{"compound": "the gas-phase dissociative electron attachment e⁻ + SnMe → Sn⁻ + CH3", "method": "r2SCAN-D4//ωB97X-D3(BJ)", "remark": "not checked against measurements", "thermochemical onset at 0 K [eV]": 0.75}
{"compound": "the gas-phase dissociative ionization e⁻ + ZnEt(OEt) → Zn(OEt) + C2H5⁺ + 2 e⁻", "method": "ωB97M-V//ωB97X-D3(BJ)", "remark": "not checked against measurements", "thermochemical onset at 0 K [eV]": 10.97}
{"compound": "dissociative electron capture by Mo(NH₂)₄ in the gas phase giving Mo(NH₂)₃ + NH₂⁻", "method": "r2SCAN-D4//ωB97X-D3(BJ)", "remark": "not checked against measurements", "thermochemical onset at 0 K [eV]": 2.28}
{"compound": "dissociative (e,2e) reaction of gas-phase GeHF leading to neutral GeF and the H⁺ ion", "method": "ωB97M-V//ωB97X-D3(BJ)", "remark": "not checked against measurements", "thermochemical onset at 0 K [eV]": 16.26}
{"compound": "the gas-phase dissociative electron attachment e⁻ + CoCp(CO) → CoCp⁻ + CO", "method": "B2GP-PLYP-D3(BJ)//ωB97X-D3(BJ)", "remark": "not checked against measurements; a structure keeps a stray imaginary mode", "thermochemical onset at 0 K [eV]": 1.31}
{"compound": "gas-phase dissociative electron attachment e⁻ + Ta(OEt)4 → Ta(OEt)3⁻ + OEt", "method": "r2SCAN-D4//ωB97X-D3(BJ)", "remark": "not checked against measurements; a structure keeps a stray imaginary mode", "thermochemical onset at 0 K [eV]": 4.18}
{"compound": "the gas-phase dissociative ionization e⁻ + BMe2(iPr) → BMe(iPr) + CH3⁺ + 2 e⁻", "method": "CCSD(T)//ωB97X-D3(BJ)", "remark": "not checked against measurements", "thermochemical onset at 0 K [eV]": 14.20}
{"compound": "gas-phase dissociative electron attachment e⁻ + ZrCl2(OtBu) → ZrCl2 + OtBu⁻", "method": "B2GP-PLYP-D3(BJ)//ωB97X-D3(BJ)", "remark": "not checked against measurements", "thermochemical onset at 0 K [eV]": 3.73}
{"compound": "gas-phase ion-pair formation e⁻ + B(vinyl)Cl2 → B(vinyl)Cl⁺ + Cl⁻ + e⁻", "method": "ωB97M-V//ωB97X-D3(BJ)", "remark": "not checked against measurements", "thermochemical onset at 0 K [eV]": 8.23}
{"compound": "gas-phase dissociative ionization e⁻ + Ga(MeCp)Me2 → Ga(MeCp)Me⁺ + CH3 + 2 e⁻", "method": "PBE0-D3(BJ)//ωB97X-D3(BJ)", "remark": "not checked against measurements", "thermochemical onset at 0 K [eV]": 8.28}
{"compound": "polar dissociation of an isolated MoBr₂(CO) molecule to MoBr(CO)⁺ and Br⁻ by electron impact", "method": "PBE0-D3(BJ)//ωB97X-D3(BJ)", "remark": "not checked against measurements", "thermochemical onset at 0 K [eV]": 7.73}
{"compound": "gas-phase dissociative ionization e⁻ + AlCpH2 → AlCpH + H⁺ + 2 e⁻", "method": "CCSD(T)//ωB97X-D3(BJ)", "remark": "not checked against measurements", "thermochemical onset at 0 K [eV]": 16.96}
{"compound": "the gas-phase dissociative electron attachment e⁻ + SiF(OH)3 → SiF(OH)2 + OH⁻", "method": "r2SCAN-D4//ωB97X-D3(BJ)", "remark": "not checked against measurements", "thermochemical onset at 0 K [eV]": 4.01}
{"compound": "gas-phase dissociative electron attachment e⁻ + IrCp(C2Me2)(CO) → IrCp(C2Me2)⁻ + CO", "system": "C2Me2: 2-butyne", "method": "B2GP-PLYP-D3(BJ)//ωB97X-D3(BJ)", "remark": "not checked against measurements", "thermochemical onset at 0 K [eV]": 1.33}
{"compound": "gas-phase dissociative electron attachment e⁻ + SiMe(SiH3) → SiMe + SiH3⁻", "method": "PBE0-D3(BJ)//ωB97X-D3(BJ)", "remark": "not checked against measurements", "thermochemical onset at 0 K [eV]": 1.21}
{"compound": "reaction Co(CO)₃(g) + e⁻ → Co(CO)₂(g) + CO⁺(g) + 2e⁻", "method": "ωB97M-V//ωB97X-D3(BJ)", "remark": "not checked against measurements; the double hybrid and the other functionals disagree", "thermochemical onset at 0 K [eV]": 15.35}